DFT results

When an O atom (of a hydroxyl; neighbours Ga at 1.85 Å (which has 4 O), In at 2.21 Å (6 O); H at 1.000 Å; 1.0 Å from the defect) at interstitial H (charge +1; as a hydroxyl; nearest metals Ga at 2.4 Å, In at 2.6 Å, In at 2.9 Å, Zn at 3.0 Å and Ga at 3.1 Å) in amorphous In-Ga-Zn oxide (In:Ga:Zn = 2:3:1) (1 eV broadening, energy scale calibrated to ZnO's measured peak) is calculated with r2SCAN with a full core hole (remark: such values missed their lab check; a learned potential made the glass; includes a lasting rearrangement of the glass), the onset of the O K-edge absorption (where the cross-section reaches 0.25 Mb) is 533.31 eV, the centroid of the O K-edge absorption (over 528 to 548 eV) is 539.64 eV, the peak energy of the O K-edge absorption (1st of 3 peaks) is 535.7 eV, the peak energy of the O K-edge absorption (2nd of 3 peaks) is 538.3 eV and the peak energy of the O K-edge absorption (3rd of 3 peaks) is 543.6 eV. When the reaction cyclo[CCCHCHCH]* → CCHCHCHC* on Al/Cu-terminated θ-CuAl2(101) is calculated with optB88-vdW//rev-vdW-DF2 (remark: the same calculation in rev-vdW-DF2 missed its lab check), the activation barrier from the adsorbed reactant is 1.53 eV. When vacancy-assisted Pd migration in tungsten disilicide (WSi2) [I4/mmm] (Si-site substitutional–vacancy pair, vacancy also on the Si site) is calculated with RPBE on r2SCAN geometries (remark: the same calculation in r2SCAN missed its lab check; may not be converged with the cell's size), the activation energy of diffusion at a fixed vacancy concentration is 0.74 eV. When the reaction SiH3Cl* → SiH2Cl* + H* on Si-terminated Mo3Si(110) precovered with 3.7 N(CH3)2 per nm² (1.35 nm² cell) is calculated with rev-vdW-DF2 (remark: the layer rearranges into a higher form than its reference, and a lower one may exist; the search may have missed a lower arrangement of the layer), the Si-H distance in the transition state (breaking bond) is 2.24 Å, the magnitude of the transition state's imaginary frequency (rigid slab) is 314 cm-1, the net Bader charge on the adsorbate in the transition state is -0.64 e and the zero-point correction to the forward barrier is -0.06 eV. We ran PBEsol on antipolar orthorhombic Pbca HfO2 with a cerium cation fraction of 6.25% (in-plane lattice fixed to the polar phase's (001) plane at +1% biaxial strain, most stable orientation of this phase, one Hf30Ce2O64 special quasirandom structure) (remark: not checked against measurements) and found that its shortest edge of the pseudocubic cell is 4.985 Å, its middle edge of the pseudocubic cell is 5.096 Å and its longest edge of the pseudocubic cell is 5.300 Å. We ran optB86b-vdW on r2SCAN geometries on Zn migration by the interstitial mechanism in HfB2 [P6/mmm] (remark: not checked against measurements; a lower path may be missing) and found that its migration barrier (along [001]) is 3.40 eV, its upper bound on the migration barrier (in all three dimensions) is 3.46 eV and its migration barrier as a true interstitial, never resting on a host atom's site is 0.24 eV. When C_Ti in TiSi(210) (Si/Ti-terminated, site depth 3.1 Å) (unit-cell axes b < c < a, C not retained on the lattice site) is calculated with BEEF-vdW on rescaled rev-vdW-DF2 geometries (remark: the same calculation in rev-vdW-DF2 missed its lab check on pure metals), the substitution energy (C taken from gaseous CH4 minus 2 H2, Ti returned to solid Ti) is 5.43 eV and the segregation energy (from the like site 5.1 Å deep, negative if this site is favored) is -0.32 eV. When an O atom (in HOZn; bonded to H and Zn; accepting an H bond from O) of the adsorbed product of the step O-ZnEt* + H2O → O-Zn(OH)* + C2H6 (earlier: ZnEt2 binds at O-H and loses Et as C2H6) on hydroxylated rutile SnO2(110), with 4.7 terminal OH and 4.7 bridging OH per nm² (coverage 0.78 per nm²) is calculated with PBEsol ΔSCF on r2SCAN+rVV10 geometries (remark: not checked against measurements; the product may have lower forms), the core-level O 1s binding-energy shift (relative to O bonded to 2 H in gaseous H2O) is -3.57 eV. When F(O)–Si(Ge) in hexagonal germanium dioxide (charge +1, C1 symmetry, local vibrational mode: the 4th highest of 9, in a phonon gap) is calculated with r2SCAN, the angle of the motion from the c axis (for the defect's Si) is 36 degrees. When vacancy-assisted Mg migration in ScAl [Pm-3m] (Sc-site substitutional–vacancy pair, vacancy also on the Sc site) is calculated with optB86b-vdW on r2SCAN geometries (remark: not checked against measurements; the whole cell distorts, so it may depend on the cell's size; an upper bound; activation energies built on it missed their lab check), the migration barrier (in all three dimensions) is 1.55 eV and the top of the highest hop in which the guest moves (above the lowest guest-vacancy pair) is 1.25 eV. When Mg at the Σ9 symmetric tilt GB in fcc Rh with boundary plane (114) and tilt axis [1-10] (solute concentration per unit boundary area: 0.82 nm⁻²) is calculated with RPBE (remark: the same calculation in r2SCAN missed its lab check), the segregation energy from its most stable site in bulk Rh (negative if bound) (most stable site) is -0.63 eV. When Pt(i) in hexagonal lanthanum oxide is calculated with r2SCAN (remark: this charge state isn't settled), the Bader charge of the Pt atom (defect charge -2) is -0.96 e.